NbPSe [Immm] by DFT-PBEsol -> lowest q = 0 optical phonon frequency ν_opt (minus sign if imaginary) 141.8 cm^-1
CaBi2S4 [R-3m] by DFT (LDA) -> lowest q = 0 optical phonon frequency ν_opt (minus sign if imaginary) 35.93 cm^-1
Sn₂Ag₂Ba [I4/mmm], +0.75% biaxial strain in the (100) plane by hybrid DFT (HSE06) -> lowest q = 0 optical phonon frequency ν_opt (minus sign if imaginary) 25.14 cm^-1
PbInCuTe₃Se [P1] by DFT (r2SCAN) -> lowest q = 0 optical phonon frequency ν_opt (minus sign if imaginary) 43.35 cm^-1